DFT results

| compound | space group | case | theory | result |
|---|---|---|---|---|
| barium lanthanum manganese oxide BaLa₂MnO₆ | C2/m | - | r2SCAN+U | formation energy -3.0 eV atom⁻¹ |
| francium iron chloride FrFe₂Cl₇ | Pnma | - | r2SCAN+U | magnetization M 0.0 Bohr magnetons per atom |
| lanthanum vanadium antimonide LaV₃Sb₄ | Cm | - | r²SCAN | bulk modulus 65 GPa |
| zirconium vanadium chromium arsenide Zr₂VCrAs₂ | Pmc2₁ | (102) facet | r²SCAN | E_surf 1.5 J/m2 |
| N₁₀O₂TiW₆ | C2/m | - | HSE06 | calculated direct band gap 0.82 eV; theoretical density 11.47 g/cm³; decomposition energy (negative if stable) 100 meV/atom |
| Sc-Ni-Zn-Bi compound ScNiZn₃Bi₄ | P1 | - | r2SCAN+rVV10 | theoretical density 8.89 g/cm³; decomposition energy (negative if stable) 69 meV/atom; cohesion energy 2.92 eV atom⁻¹; total DOS at the Fermi energy 0.26 per eV per atom |
| AlFNaO₄V | C2/c | - | r2SCAN+rVV10 | bulk modulus 92 GPa |
| scandium tungsten nitride Sc₃WN₅ | C2/m | - | r²SCAN | formation energy -1.5 eV atom⁻¹ |